Calculated properties

According to PBEsol, the band of the rock of CH3 bonded to Si (the 3rd highest in wavenumber of 3 such; one mode per cell) at the reacting site after the step Si-H* + SiMe3(NMe2) → Si-SiMe3* + HNMe2 on H–Si(100)(2×1) with one Si–H bond per dimer atom (cell area 1.2 nm²) (remark: the product may have lower forms) has a harmonic wavenumber of 645 cm-1.
At the PBEsol level, the band of the Si-O stretch of O bonded to Hf and Si (mixed with the bend of OH bonded to Hf and Si; Hf-O stretch of O bonded to Hf and Si; one mode per cell) at the reacting site before the step O-HfCl(OH)2* + H2O → O-Hf(OH)3* + HCl (earlier: HfCl4 binds at O-H and loses Cl as HCl, then H2O replaces the grafted group's Cl with OH, releasing HCl (twice)) on α-cristobalite SiO2(101) slab bearing 4.9 single silanols (≡Si-OH) per square nanometer of surface (cell area 1.6 nm²) (remark: such values missed their lab check in r2SCAN+rVV10) shows a harmonic wavenumber of 1016 cm-1.